| compound | symmetry | case | method | result |
|---|---|---|---|---|
| VNb₂Ba₃O₉ | P3̄m1 | - | r2SCAN+U | bulk modulus K 146 GPa |
| Al₃Co₄Mn | Pmmm | - | DFT-r2SCAN | modulus of rigidity (G) 119 GPa; Young's modulus of elasticity 290 GPa; Poisson ratio 0.22; calculated density 6.71 g/cm³; bulk modulus under hydrostatic loading 171 GPa; universal elastic anisotropy index 0.59 |
| LaCu9Zn3 | C2/m | - | DFT-r2SCAN | EFG V_zz (La) -3.16 ×10²¹ V/m²; asymmetry parameter of the electric field gradient at La 0.83; abs(C_Q) for La 15.7 MHz; max. NQR freq. (La) 3.12 MHz |
| Al₂Pd₉Mn | P4/mmm | - | DFT-r2SCAN | abs(C_Q) for Al 0.418 MHz; max. NQR freq. (Al) 0.125 MHz |
| CaLa3Pd12 | P4/mmm | - | DFT-r2SCAN | CIELAB lightness L* 75; redness (a*) -3; yellowness (b*) 1; C* 3 |
| GaHgCs₂I₃ | Immm | - | r2SCAN+rVV10 | R at λ = 450 nm 14 %; R at λ = 550 nm 15 %; R at λ = 633 nm 25 %; R at λ = 650 nm 27 % |
| MgRhGe | Pnma | - | DFT-r2SCAN | EFG V_zz (Mg) -1.12 ×10²¹ V/m²; asymmetry parameter of the electric field gradient at Mg 0.02; abs(C_Q) for Mg 5.41 MHz; max. NQR freq. (Mg) 1.62 MHz; EFG V_zz (Rh) -3.12 ×10²¹ V/m²; asymmetry parameter of the electric field gradient at Rh 0.79 |
| Ir₂TaSc | Pm | Mössbauer hyperfine parameters of 193Ir | DFT-r2SCAN | mean IS (vs. metallic Ir) 1.35 mm/s |
| CuBaCl₃ | P2₁/c | - | r2SCAN+rVV10 shifted to the HSE06 gap | RI (long-wavelength limit) 1.82; electronic dielectric constant 3.32; n at 589 nm 1.86; optical birefringence (λ → ∞) 0.025; Δn(589 nm) 0.027; Abbe number 35 |
| C6H10Br2HgN2S4 | P-1 | - | DFT-r2SCAN | band gap E_g neglecting spin-orbit coupling (r2SCAN) 3.19 eV |
| ordered Ta₂.₅Nb₀.₅Pt | P4̄m2 | - | DFT-r2SCAN | plasma energy 2.93 eV; rms band velocity at the Fermi level 2.34 ×10⁵ m/s; electrical resistivity times electron MFP 15.3 ×10⁻¹⁶ Ω m²; smallest principal plasma frequency 2.87 eV; maximum plasma energy ħω_p 3.04 eV; product of resistivity and electron mean free path along the most favourable axis 14.6 ×10⁻¹⁶ Ω m² |
| Na2Ni2TeO6 | C2/m | - | DFT-HSE06 | theoretical min. direct gap 4.07 eV; theoretical electronic band gap E_g with SOC included 4.07 eV |
| Nb2Au | I4/mmm | - | DFT-r2SCAN | Fermi-level density of states 0.57 per eV per atom |
| Cr₂FeRbO₈ | Pnma | - | r2SCAN+U | formation energy relative to the convex hull 0.0 meV per atom; calculated density 3.53 g/cm³ |
| Sn₃Pd₁₂Ca | P4/mmm | - | DFT-r2SCAN | Pd 4d orbital occupancy per atom 9.4; occupied Pd 4d band center relative to the Fermi level -2.53 eV; Sn 5s orbital occupancy per atom 1.4; occupied Sn 5s band center relative to the Fermi level -7.40 eV; Sn 5p orbital occupancy per atom 2.3; occupied Sn 5p band center relative to the Fermi level -4.22 eV |
| Mn₄Be₃Ge₃O₁₂Se | P4̄3n | - | r2SCAN+U shifted to the HSE06 gap | threshold energy for direct absorption of 10 per micrometer 5.54 eV; coefficient of direct absorption for 589 nm light 0.00 per μm; photovoltaic efficiency limit of a 0.5 μm film from direct optical transitions 0.0 % |
| SnPd₉Sb₂ | P4/mmm | - | DFT-r2SCAN | modulus of rigidity (G) 48.2 GPa; Young's modulus of elasticity 131 GPa; Poisson ratio 0.36; calculated density 11.3 g/cm³; bulk modulus under hydrostatic loading 161 GPa; universal elastic anisotropy index 0.12 |
| C₂H₈ClN₅O | P1̄ | - | r2SCAN+rVV10 shifted to the HSE06 gap | 589 nm refractive index along an indicatrix axis inclined at 9° to b 1.54; RI at 589 nm (39° from the c axis) 1.74; refractive index at 589 nm in a direction 26° from the a axis 1.76 |
| LiScVF6 | P42nm | - | r2SCAN+U | abs(C_Q) for Sc 10.8 MHz; max. NQR freq. (Sc) 2.14 MHz; EFG V_zz (V) 1.14 ×10²¹ V/m²; asymmetry parameter of the electric field gradient at V 0.79; abs(C_Q) for V 1.44 MHz; max. NQR freq. (V) 0.288 MHz |
| BiEuCs | P4/nmm | - | r2SCAN+rVV10 | energy separation between the spin-up and spin-down valence band maxima 0.96 eV; width of the fully spin-polarized energy window above the CBM 0.03 eV |
| ScZr2Zn | P4mm | - | DFT-r2SCAN | Sc magnetic moment 0.14 μB |
| Zr3InN | P4/mbm | - | DFT-r2SCAN | plasma energy 2.24 eV; rms band velocity at the Fermi level 2.83 ×10⁵ m/s; electrical resistivity times electron MFP 29.8 ×10⁻¹⁶ Ω m²; smallest principal plasma frequency 2.15 eV; maximum plasma energy ħω_p 2.41 eV; product of resistivity and electron mean free path along the most favourable axis 28.3 ×10⁻¹⁶ Ω m² |
| Co₃Fe₅ | Pmmm | - | DFT-r2SCAN | Fe 3d partial density of states at the Fermi level per eV per Fe atom 0.24; Co 3d partial density of states at the Fermi level per eV per Co atom 0.16 |
| Hf₃Ge | I4̄ | - | DFT-r2SCAN | N(E_F) including spin-orbit coupling 0.79 per eV per atom |